Computed values

* rhombohedral LiHTa2O6 [R3]: GGA-PBEsol frequency of the lowest Γ-point optical mode (negative values denote imaginary frequencies) -1395 1/cm, ε∞ (isotropic average) 4.670, n∞ (orientational average) 2.161, birefringence Δn (ne − no) -0.614
* tetragonal Hg3SiO5 [P4/nmm]: GGA-PBE E_form -1.0 eV atom⁻¹
* orthorhombic Pb3TeO6 [Cmcm]: r²SCAN+rVV10 conduction-band effective mass 0.55 m_0
* orthorhombic GeS [Pnma], +2.4% biaxial strain in the (100) plane: rev-vdW-DF2 (remark: without LO-TO splitting) maximum zone-center phonon frequency (no LO-TO splitting) 319 1/cm